Computed values

HSE06 run on Tl3Tm2BiTe6 in C2/m (remark: 4f levels left out) finished: calculated E_gap = 0.7 eV